DFT results

PBEsol gives Al$_{5}$CuMoNb [Pmm2] a lowest zone-center optical phonon frequency (negative if imaginary) of 134.7 cm⁻¹, a λ of 0.167 and an electronic mean free path at T = 300 K of 8.552 nm.